First-principles data

Task: estimate the DFT-r2SCAN result for the Mn-P pair (Mn on Cu's site and P on Cu's site) in Cu (Fm-3m) (108-site supercell).
Answer: d(Mn–P) in the lowest-energy structure found 2.56 Å